formula; space group; system; theory; remark; result
Na3DyCl6; P21/c; O on Cl's site, site 4e at 0.25 0.69 0.42; r2SCAN+rVV10 with HSE06 band edges; 4f levels left out; "(+1/+2) CTL above the VBM 0.51 eV; (+1/+2) CTL below the CBM 6.26 eV; (0/+1) CTL above the VBM 1.50 eV; (0/+1) CTL below the CBM 5.26 eV; (-1/0) CTL above the VBM 1.90 eV; (-1/0) CTL below the CBM 4.86 eV"
Cu2HfTe2Se; C2/m; Nb on Hf's site; r2SCAN with HSE06 band edges; -; "(0/+1) CTL above the VBM 0.24 eV; (0/+1) CTL below the CBM 0.65 eV; (-1/0) CTL above the VBM 0.84 eV; (-1/0) CTL below the CBM 0.05 eV"
triclinic Sr₅Mo₂N₇(001) slab; P1̄; outermost layer Mo, subsurface N; r2SCAN; -; Δz of surface Mo (positive away from the slab center) -0.12 Å
monoclinic C₄H₅AgN₂; P2₁/c; O_N center, Wyckoff 4e, x = 0.34, y = 0.75, z = 0.36, equilibrated with the competing phases the compound would decompose into; r2SCAN+rVV10 with HSE06 band edges; further charges may be stable; "formation energy at the VBM for charge state +1 1.12 eV; formation energy at the VBM for charge state 0 3.65 eV; formation energy at the VBM for charge state -1 6.01 eV"
MgZn2O3; Imm2; Li on Zn's site, in the growth that favours it most; r2SCAN with HSE06 band edges; further charges may be stable; "formation energy at the VBM for charge state +1 2.40 eV; formation energy at the VBM for charge state 0 1.57 eV; formation energy at the VBM for charge state -1 2.50 eV"
PtO2N2; R-3m; O vacancy; r2SCAN+rVV10 with HSE06 band edges; -; "zero-phonon transition energy for hole capture by the q = -1 defect 2.33 eV; reorganization energy for hole capture by the q = -1 defect 0.36 eV; mean phonon energy of the q → q + 1 hole-capture transition with q = -1 44 meV; lower-bound Huang-Rhys factor for capture of a hole by the defect with charge -1 8.1; classical barrier for nonradiative hole capture in charge state -1 2.68 eV; PL band maximum ħω_max for radiative capture of a VBM hole in charge state -1 1.97 eV"
Ca2MnIr3Ge4; P-4m2; Ir and Mn on each other's sites, charge: 0; r2SCAN; -; site-exchange energy for two neighboring atoms -0.10 eV
LaV0.25Fe0.75O3; Pnma; random alloy; r2SCAN+U; -; "average magnitude of the local Fe spin moment (atomic spheres) 3.92 μB; average magnitude of the local V spin moment (atomic spheres) 1.41 μB"
orthorhombic CePt(001) slab; Cmcm; outermost layer CePt, subsurface CePt; r2SCAN; -; site-projected magnetic moment of the outermost Ce atoms 1.07 μB
Al5As3S3; Pmm2; interstitial As; r2SCAN with HSE06 band edges; -; "number of unpaired electrons in the +2 charge state 1; number of unpaired electrons in the +1 charge state 0.00; number of unpaired electrons in the 0 charge state 1; number of unpaired electrons in the -1 charge state 0.00"
orthorhombic MgSn₂O₃(001) slab; Pnma; outermost layer Sn, subsurface O, from the bulk band edges; r2SCAN; -; electron affinity χ 3.35 eV
tetragonal BaGe₂As₂; P4₂mc; V_As center; r2SCAN+rVV10 with HSE06 band edges; -; "number of unpaired electrons in the +1 charge state 0.00; number of unpaired electrons in the 0 charge state 1; number of unpaired electrons in the -1 charge state 0.00"